Calculations on Pd3Sn2Sb2 (Cm) with PET-OMat-S (machine-learned potential) yield a Hill shear modulus of 24.33 GPa, an isotropic Young's modulus in the Voigt–Reuss–Hill (VRH) scheme of 66.63 GPa, a ν$_H$ of 0.369, a speed of sound (longitudinal, polycrystalline) of 3.650 km/s, a polycrystalline shear wave velocity of 1.661 km/s and an elastic Debye temperature θ$_D$ of 200.4 K.